cubic Mo (molybdenum) (Im-3m, cubic), pair of substitutional Ti and S atoms on the Mo sublattice, 108 atoms in the defect-free supercell; DFT (r2SCAN) (remark: not checked against measurements; only an order of magnitude, with no vibrational entropy); log₁₀ K_pair at 100 °C (dilute-limit equilibrium ratio of pair concentration to the product of isolated-solute concentrations, all per host atom): 1.2; log₁₀ K_pair at 400 °C (dilute-limit equilibrium ratio of pair concentration to the product of isolated-solute concentrations, all per host atom): 0.7